Formula; Case; Functional; Remark; Greatest depth of the Xe (below the host's highest atom, negative above it) [Å]; Closest approach of the projectile to any Pt atom [Å]; Greatest recoil energy of any of the slab's Pt atoms [eV]
clean (111)-oriented platinum surface; one impact of a neutral 14.3 eV Xe atom, θi = 45° from the normal, impact parameters b1 = 0.44 Å and b2 = 1.89 Å (both top-layer Pt), Ts = 0 K; r2SCAN molecular dynamics; one trajectory, not a mean; -1.58; 1.96; 5.91